DFT results

When D03 LaMg3 (ion: H, by: interstitial) is calculated with the learned potential PET-MAD (on structures that it relaxed and DFT didn't), the migration barrier for interstitial H, by a learned potential is 0.34 eV and the migration barrier for interstitial H in all three directions, by a learned potential is 0.34 eV.